Calculated properties

| Crystal | Space group | System | Method | Result |
|---|---|---|---|---|
| SnNaAs | P6₃mc, No. 186 | - | GGA-PBEsol | energy of formation -0.32 eV/atom |
| ordered H₃In₀.₅Ga₀.₅NF₃ | Cm, No. 8 | - | r²SCAN | lattice constant a 9.738 Å; lattice constant b 5.692 Å; lattice constant c 5.700 Å; density 3.496 g/cm³; mean distance to the nearest neighbour 1.471 Å; β of the conventional cell 90.68 ° |
| CdSnSSe | P2/m, No. 10 | -1.6% biaxial strain parallel to (001) | PET-OMAD-S (machine-learned potential) | volume 22.7 Å³/atom |
| Sn₂FeZr₄Hf₂ | Amm2, No. 38 | - | r²SCAN | energy of formation -0.33 eV/atom |